First-principles data

## initially clean Mo(110) surface with S at a coverage of 3.6 × 10¹⁴ cm⁻², recoil ejection of S from the surface, outermost surface S, 4-fold coordinated to Mo, one run after a 7.057 eV kick straight out along the normal, lateral cell area 0.84 nm², 0 K
r2SCAN molecular dynamics results
gain in potential energy (at 8.44 fs): 1.28 eV
gain in potential energy (at 18.48 fs): 3.40 eV
gain in potential energy (at 31.91 fs): 5.16 eV
gain in potential energy (at 47.54 fs): 5.86 eV
gain in potential energy (at 71.92 fs): 6.38 eV
gain in potential energy (at 101.64 fs): 6.61 eV